Calculated properties

r²SCAN+rVV10 run on AuBi₂PtSr (P2₁/m, #11) finished: average volume per atom = 26.2 A^3/atom
r²SCAN+rVV10 run on CuSe₅Ta₂ (Cmcm, #63) finished: average Cu Bader charge = 0.25 e, average Ta Bader charge = 1.80 e, average Se Bader charge = -0.77 e
HSE06 run on BaBi₂S₄ (Cmcm, #63) finished: calculated energy gap = 1.46 eV
r2SCAN run on IrMnRh₄ (Cmmm, #65) finished: CIELAB lightness L* = 88, a* (CIELAB colour) = 1, yellowness (b*) = 2, CIELAB chroma C* = 2
r2SCAN run on Sr3IO7 (Cm) finished: m*_DOS (electrons) = 20 m_0, effective conduction band density of states (300 K) = 2.3e+21 cm⁻³, CB1–CB2 separation within the CBM spin channel = 1.29 eV, hole effective mass mp* = 10 m_0, density-of-states mass md* for holes = 7.4 m_0, effective valence band density of states (300 K) = 5.1e+20 cm⁻³
r2SCAN run on FeNiSn₄ (P4/mcc, #124) finished: smallest iron–iron separation d_min = 2.70 Å, smallest nickel–nickel separation d_min = 2.70 Å, nearest-neighbour Ni–Sn distance = 2.76 Å
r2SCAN run on MgP₃Rh₄Sr₂ (P4̄m2, #115) finished: 4d-projected local density of states at the Fermi level per eV per strontium atom = 0.32, 4d-projected local density of states at the Fermi level per eV per rhodium atom = 0.45, 3p-projected local density of states at the Fermi level per eV per phosphorus atom = 0.37
r2SCAN run on La3YMn4Si4 (P4mm) finished: K0 = 66 GPa
r²SCAN+U run on FO₅V₃ (C2/m, #12) finished: calculated band gap of the insulating spin channel = 3.00 eV
r2SCAN run on IrPd₂Sc₄Zn (R3̄m, #166) finished: reflectance dip wavelength = 410 nm, reflectance at the dip minimum = 30 %
r2SCAN run on F₅LaZn (C2/c, #15) finished: average volume per atom = 16.2 A^3/atom
r2SCAN run on SrMgAu2Si2 (P-3m1) finished: electronic DOS at the Fermi energy = 0.35 per eV per atom
r2SCAN run on As₅Ca₃Cu₆ (Pmmn, #59) finished: E_form = -0.61 eV per atom
r2SCAN run on Al₅MnPd₄ (P4/mmm, #123) finished: average Mn Bader charge = -0.46 e, average Pd Bader charge = -1.82 e, average Al Bader charge = 1.55 e
r²SCAN+rVV10 run on Cl₆PuZn (P3̄1m, #162) finished: net magnetization = 0.22 T
r²SCAN+rVV10 run on Ce₂K₂S₅ (Cmce, #64) finished: average volume per atom = 25.0 A^3/atom
r²SCAN+rVV10 shifted to the HSE06 gap run on ReH₇C₂O₅ (P1̄, #2) finished: real part of the refractive index at 589 nm with the electric field 40° off the b axis = 1.76, n (λ = 589 nm, E at 48° to a) = 1.92, refractive index (589 nm, 32° from c) = 1.99
r²SCAN+rVV10 run on SrB2Cl8 (C2/c) finished: average volume per atom = 24.4 A^3/atom
r²SCAN+U run on CrO₆Sc₂V (R3, #146) finished: in-plane (ab) hole effective mass = 25 m_0
r²SCAN+U run on AuCuF₆ (P2₁/c, #14) finished: E_form = -1.36 eV per atom
r2SCAN run on In₇Te (Fm3̄m, #225) finished: CIELAB lightness L* = 90, a* (CIELAB colour) = 0.00, yellowness (b*) = -1, CIELAB chroma C* = 1
r2SCAN run on Co₂In₃La₉ (P3̄m1, #164) finished: absorption cross section per particle volume (C_abs/V) for a small sphere immersed in water, 400 to 700 nm = 17 μm²/μm³, absorption cross section per particle volume (C_abs/V) for a small sphere immersed in water, 700 to 1350 nm = 5.6 μm²/μm³
r2SCAN run on Al₂Au₁₀Bi (Fmmm, #69) finished: Im ε_inter at ħω = 0.5 eV = 109, Im ε_inter at ħω = 0.75 eV = 77, Im ε_inter at ħω = 1 eV = 55, Im ε_inter at ħω = 1.25 eV = 41, Im ε_inter at ħω = 1.5 eV = 30, Im ε_inter at ħω = 2 eV = 17
r2SCAN run on Y2Pd5Ga (I4mm) finished: R at λ = 450 nm = 54 %, R at λ = 550 nm = 55 %, R at λ = 633 nm = 56 %, R at λ = 650 nm = 57 %
r²SCAN + spin-orbit coupling run on Li2InNpO6 (R3) finished: valence-band spin-splitting energy = 28 meV, valence-band spin-splitting coefficient α = 0.14 eV Å, magnitude of the conduction-band spin splitting = 25 meV
r²SCAN+rVV10 run on Cl₅CsHf (Immm, #71) finished: E(VB) − E(VB−1) = 0.09 eV
r2SCAN run on F₆KLiPb (P3̄1c, #163) finished: in-plane (ab) hole effective mass = 16 m_0
r2SCAN run on NPtTi₃ (Cmcm, #63) finished: average Ti Bader charge = 1.40 e, average Pt Bader charge = -2.26 e, average N Bader charge = -1.92 e
r2SCAN run on BaGdNbO₆Sr (P1̄, #2) finished: net magnetization = 0.55 T
r2SCAN run on ordered Ba₀.₅Ca₀.₅Mg₅ (Pmmm, #47) finished: mean Bader atomic volume of barium = 32.8 Å³, mean Bader atomic volume of calcium = 18.9 Å³, mean Bader atomic volume of magnesium = 28.4 Å³
r²SCAN+rVV10 run on C₁₂H₉Br₂IN₂Zn (P1̄, #2) finished: E(VB) − E(VB−1) = 0.14 eV
r2SCAN run on Ni₈SnY₃ (R3m, #160) finished: bulk resistivity times mean free path along the axis where the product is largest = 25.3 ×10⁻¹⁶ Ω m², charge-current spin polarization Pj = -6 %